DFT results

formula & space group & theory & remark & formation energy [eV/atom] \\
\hline
Mo3WO12 & Pm & vdW-DF-cx & doubtful: it includes the strain energy of another functional's geometry & -2.09 \\
GaBiFeO4 & Imma & PBE+U & - & -1.70 \\